First-principles data

CaCo3F12K4 in P-1, No. 2 by PBE+U → formation energy -2.9 eV atom⁻¹